At the r2SCAN+rVV10 level, the (10-13) surface of LiBaSb in P6₃/mmc, no. 194 (remark: perhaps lowered by a distortion) shows a surface energy of 0.71 J/m².
According to PBE, the (311) surface of LaIr in Fm-3m, no. 225 (alt. termination) (remark: perhaps lowered by a distortion) has a surface energy of 0.52 J/m².
At the PBE level, the (11-21) surface of LaRu₃Si₂ in P6/mmm, no. 191 shows a surface energy of 1.61 J/m².
At the r2SCAN level, the (211) surface of rock-salt InSe in Fm-3m, no. 225 shows a surface energy of 0.17 J/m².
According to r2SCAN+rVV10, the (121) surface of CsIn3Br4 in Pmmn has a surface energy of 0.17 J/m².
According to r2SCAN+rVV10, the (110) surface of HfSeS in I4/m, no. 87 has a surface energy of 0.46 J/m².
According to r2SCAN, the (130) surface of Ta3Ru2CuSn3 in Cc (remark: may be polar) has a surface energy of 1.96 J/m².
At the PBE level, the (0001) surface of LiAc₂Ir₃ in R-3m, no. 166 (alt. termination) shows a surface energy of 1.01 J/m².